{"compound": "BeTe", "space_group": "F-43m", "system": "(110) surface", "method": "band alignment in G0W0 (on r2SCAN's bands)", "ionisation energy by G0W0 [eV]": 6.40, "electron affinity by G0W0 at the most stable face [eV]": 3.17}
{"compound": "VBO₄", "space_group": "I-4, #82", "system": "(100) surface", "method": "band alignment in G0W0 (on r2SCAN's bands)", "ionisation energy by G0W0 [eV]": 10.34, "electron affinity by G0W0 at the most stable face [eV]": 5.00}
{"compound": "Cs6Li5AlAs2Te2Se2", "space_group": "Pma2", "system": "(001) surface", "method": "band alignment in G0W0 (on r2SCAN's bands)", "ionisation energy by G0W0 [eV]": 2.30, "electron affinity by G0W0 at the most stable face [eV]": -0.25}
{"compound": "NaPrO₂", "space_group": "I4₁/amd, #141", "system": "(001) surface, against: Si", "method": "band alignment in G0W0 (on r2SCAN's bands)", "remark": "4f levels left out", "ionisation energy by G0W0 [eV]": 5.46, "electron affinity by G0W0 [eV]": -0.04, "barrier for electrons from silicon by G0W0 at the most stable face [eV]": 4.66, "barrier for holes from silicon by G0W0 at the most stable face [eV]": -0.48, "limiting barrier from silicon by G0W0 [eV]": -0.48}
{"compound": "BaZnSi3P4", "space_group": "P21/m", "system": "(10-1) surface", "method": "band alignment in G0W0 (on r2SCAN's bands)", "ionisation energy by G0W0 [eV]": 4.97, "electron affinity by G0W0 at the most stable face [eV]": 3.51}
{"compound": "InGa5O8F2", "space_group": "C2/m", "system": "(001) surface", "method": "band alignment in G0W0 (on r2SCAN's bands)", "ionisation energy by G0W0 [eV]": 10.56, "electron affinity by G0W0 at the most stable face [eV]": 6.12}
{"compound": "Ti12GeW2O32", "space_group": "C2", "system": "(001) surface", "method": "band alignment in G0W0 (on r2SCAN's bands)", "ionisation energy by G0W0 [eV]": 9.69, "electron affinity by G0W0 at the most stable face [eV]": 7.19}
{"compound": "Na₆BiNb₅F₃₆", "space_group": "P1, #1", "system": "(001) surface", "method": "band alignment in G0W0 (on r2SCAN's bands)", "remark": "from the mean of two unlike faces", "ionisation energy by G0W0 [eV]": 13.17, "electron affinity by G0W0 at the most stable face [eV]": 5.81}
{"compound": "KNa₃Ga₄Te₈", "space_group": "Cc, #9", "system": "(001) surface", "method": "band alignment in G0W0 (on r2SCAN's bands)", "remark": "from the mean of two faces 0.4 eV apart", "ionisation energy by G0W0 [eV]": 6.07, "electron affinity by G0W0 [eV]": 3.78, "margin for making hydrogen at pH 7 by G0W0 [eV]": 0.25, "margin for making oxygen at pH 7 by G0W0 [eV]": 0.82, "limiting margin for splitting neutral water by G0W0 at the most stable face [eV]": 0.25}
{"compound": "Cd₄BeS₅", "space_group": "I-4, #82", "system": "(132) surface", "method": "band alignment in G0W0 (on r2SCAN's bands)", "ionisation energy by G0W0 [eV]": 7.34, "electron affinity by G0W0 [eV]": 4.39}
{"compound": "Y₂ScO₃(OH)Se", "space_group": "R-3m, #166", "system": "(0001) surface", "method": "band alignment in G0W0 (on r2SCAN's bands)", "ionisation energy by G0W0 [eV]": 4.06, "electron affinity by G0W0 [eV]": 0.02}
{"compound": "tetragonal BiOBr", "system": "(001) surface", "method": "band alignment in G0W0 (on r2SCAN's bands)", "ionisation energy by G0W0 [eV]": 8.41, "electron affinity by G0W0 at the most stable face [eV]": 4.84, "lab value": "BiOBr (P4/nmm): ionisation energy = 5.94 eV (as-prepared powder, UPS)"}
{"compound": "HgCdZn(SH)S2Cl", "space_group": "P21/m", "system": "(001) surface", "method": "band alignment in G0W0 (on r2SCAN's bands)", "ionisation energy by G0W0 [eV]": 8.13, "electron affinity by G0W0 [eV]": 5.26}
{"compound": "Mo₃O₈(NO₃)₂", "space_group": "Imm2, #44", "system": "(010) surface", "method": "band alignment in G0W0 (on r2SCAN's bands)", "ionisation energy by G0W0 [eV]": 9.28, "electron affinity by G0W0 at the most stable face [eV]": 6.03}
{"compound": "PbGaF₇", "space_group": "Imma, #74", "system": "(110) surface", "method": "band alignment in G0W0 (on r2SCAN's bands)", "ionisation energy by G0W0 [eV]": 12.90, "electron affinity by G0W0 at the most stable face [eV]": 5.85}
{"compound": "Tl₈Al₄Si₂Te₃Se₁₁", "space_group": "P1, #1", "system": "(001) surface", "method": "band alignment in G0W0 (on r2SCAN's bands)", "ionisation energy by G0W0 [eV]": 5.46, "electron affinity by G0W0 at the most stable face [eV]": 3.84}
{"compound": "La₃ZnAlSeS₆", "space_group": "P6₃, #173", "system": "(10-10) surface", "method": "band alignment in G0W0 (on r2SCAN's bands)", "ionisation energy by G0W0 [eV]": 5.88, "electron affinity by G0W0 [eV]": 2.92, "margin for making hydrogen at pH 7 by G0W0 [eV]": 1.10, "margin for making oxygen at pH 7 by G0W0 [eV]": 0.62, "limiting margin for splitting neutral water by G0W0 at the most stable face [eV]": 0.62}
{"compound": "chalcopyrite MgSiAs₂", "system": "(110) surface, against: water", "method": "band alignment in G0W0 (on r2SCAN's bands)", "ionisation energy by G0W0 [eV]": 6.03, "electron affinity by G0W0 [eV]": 3.94, "margin for making hydrogen at pH 7 by G0W0 [eV]": 0.09, "margin for making oxygen at pH 7 by G0W0 [eV]": 0.77, "limiting margin for splitting neutral water by G0W0 at the most stable face [eV]": 0.09}
{"compound": "Na₆Nb₅MoOF₃₅", "space_group": "P1, #1", "system": "(001) surface", "method": "band alignment in G0W0 (on r2SCAN's bands)", "remark": "from the mean of two unlike faces", "ionisation energy by G0W0 [eV]": 12.66, "electron affinity by G0W0 at the most stable face [eV]": 4.82}
{"compound": "LiNbF6", "space_group": "P-31c", "system": "(0001) surface", "method": "band alignment in G0W0 (on r2SCAN's bands)", "ionisation energy by G0W0 [eV]": 13.36, "electron affinity by G0W0 at the most stable face [eV]": 3.39}
{"compound": "W₂O₃(BO₃)₂", "space_group": "R32, #155", "system": "(0001) surface", "method": "band alignment in G0W0 (on r2SCAN's bands)", "ionisation energy by G0W0 [eV]": 8.89, "electron affinity by G0W0 at the most stable face [eV]": 5.38}
{"compound": "GaAsO₄", "space_group": "Pnma, #62", "system": "(110) surface", "method": "band alignment in G0W0 (on r2SCAN's bands)", "remark": "about 1.0 eV more on a face of like energy", "ionisation energy by G0W0 [eV]": 9.68, "electron affinity by G0W0 at the most stable face [eV]": 4.14}
{"compound": "BiZn₃O₃F₅", "space_group": "P2₁/m, #11", "system": "(20-1) surface", "method": "band alignment in G0W0 (on r2SCAN's bands)", "ionisation energy by G0W0 [eV]": 9.49, "electron affinity by G0W0 at the most stable face [eV]": 7.01}
{"compound": "AlN", "space_group": "P4/nmm", "system": "(001) surface", "method": "band alignment in G0W0 (on r2SCAN's bands)", "ionisation energy by G0W0 [eV]": 7.65, "electron affinity by G0W0 at the most stable face [eV]": 2.51, "lab value": "AlN (P63mc): ionisation energy = 9.5 eV (air-exposed epitaxial film, unchanged after sputter and anneal, synchrotron ARUPS); AlN (phase not stated): electron affinity = 1.9 eV (clean surface, approximate)"}
{"compound": "Cs₃Li₂GeAsP₂", "space_group": "P-1, #2", "system": "(001) surface", "method": "band alignment in G0W0 (on r2SCAN's bands)", "ionisation energy by G0W0 [eV]": 2.22, "electron affinity by G0W0 at the most stable face [eV]": 0.07}
{"compound": "Cs₂NaGaAs₂", "space_group": "Ibam, #72", "system": "(010) surface", "method": "band alignment in G0W0 (on r2SCAN's bands)", "ionisation energy by G0W0 [eV]": 2.37, "electron affinity by G0W0 [eV]": 0.21}
{"compound": "CsSi₃BP₄", "space_group": "P2₁/m, #11", "system": "(001) surface, against: Si", "method": "band alignment in G0W0 (on r2SCAN's bands)", "ionisation energy by G0W0 [eV]": 2.32, "electron affinity by G0W0 [eV]": -0.19, "barrier for electrons from silicon by G0W0 [eV]": 4.80, "barrier for holes from silicon by G0W0 [eV]": -3.61, "limiting barrier from silicon by G0W0 [eV]": -3.61}
{"compound": "In3O4F", "space_group": "P-3", "system": "(0001) surface", "method": "band alignment in G0W0 (on r2SCAN's bands)", "ionisation energy by G0W0 [eV]": 9.72, "electron affinity by G0W0 at the most stable face [eV]": 6.64}
{"compound": "BeCrV₅B₇As₂O₃₂", "space_group": "P2, #3", "system": "(001) surface", "method": "band alignment in G0W0 (on r2SCAN's bands)", "remark": "from the mean of two faces 1.4 eV apart", "ionisation energy by G0W0 [eV]": 10.43, "electron affinity by G0W0 at the most stable face [eV]": 6.02}
{"compound": "Nb₂O₅", "space_group": "Pmmn, #59", "system": "(001) surface", "method": "band alignment in G0W0 (on r2SCAN's bands)", "remark": "about 1.7 eV less on a face of like energy", "ionisation energy by G0W0 [eV]": 9.57, "electron affinity by G0W0 at the most stable face [eV]": 5.62, "lab value": "Nb2O5 (phase not stated): ionisation energy = 7.79 eV, electron affinity = 4.33 eV"}
{"compound": "CdAs₂O₆", "space_group": "P-31m, #162", "system": "(10-11) surface", "method": "band alignment in G0W0 (on r2SCAN's bands)", "ionisation energy by G0W0 [eV]": 9.88, "electron affinity by G0W0 [eV]": 4.96}
{"compound": "YSiTe₃", "space_group": "R-3, #148", "system": "(0001) surface", "method": "band alignment in G0W0 (on r2SCAN's bands)", "ionisation energy by G0W0 [eV]": 6.79, "electron affinity by G0W0 [eV]": 4.75}